First-principles data

orthorhombic Ra₃ZnTe₄ [No. 62] by r²SCAN+rVV10 → average volume per atom 39.2 Å³ per atom
orthorhombic Ca₇Ta₁₆PoO₄₈ [No. 42] by HSEsol → average volume per atom 12.8 Å³ per atom
monoclinic NaSr₂Ta₅O₁₀ [No. 11] by r2SCAN meta-GGA → average volume per atom 12.9 Å³ per atom
monoclinic Nb₆I₁₃F [No. 9] by r²SCAN+rVV10 → average volume per atom 34.5 Å³ per atom